(1 0 0)-oriented Bi2O2Te surface (space group I4/mmm), thickness t = 3.9 Å
functional: DFT-LDA
avg. NN distance rNN: 2.294 Å
film thickness (nucleus to nucleus): 1.938 Å
min. internuclear distance: 2.088 Å

(1 1 0)-oriented chalcopyrite InLiTe2 surface, thickness t = 9.2 Å
functional: GGA-PBEsol
valence band maximum below the vacuum level: 5.55 eV

(1 1 0)-oriented LiCs2Cl3 surface (space group Cmcm), thickness t = 8.4 Å
functional: PBE+D3
valence band maximum below the vacuum level: 5.23 eV

Bi4Sb4Se3S3Te6 (space group Pm)
functional: DFT-LDA
remark: doubtful: the gap is so narrow that the bands may be inverted
electron effective mass m*: 0.20 m_0

ZrN (space group I4/mmm), neutral missing N atom, biaxially strained by -3% in the (001) plane, cell of 32 atoms
functional: GGA-PBE
average displacement of first-nearest-neighbor atoms away from the defect site: 0.026 Å
displacement d_max of the most displaced host atom: 0.066 Å

(0 0 1)-oriented rock salt PbTe surface, thickness t = 16.4 Å
functional: DFT-LDA
valence band maximum below the vacuum level: 4.93 eV
lab value: PbTe (Fm-3m): ionisation energy = 4.9 eV (photoemission threshold)

LiMg2Sn (space group Cm)
functional: PBE+D3(BJ)
DOS within ~0.2 eV of EF: 0.329 states/eV per atom
average vF: 9.002 10⁵ m/s

Al3Ga2As5 (space group Cm)
functional: PET-OMat-S (machine-learned potential)
G_Hill: 39.77 GPa
Hill-averaged Young's modulus: 98.77 GPa
Poisson's ratio (Voigt–Reuss–Hill average): 0.242
Vickers hardness (empirical model): 6.006 GPa
polycrystalline longitudinal sound velocity: 5.287 km/s
transverse acoustic velocity vT in polycrystalline form: 3.086 km/s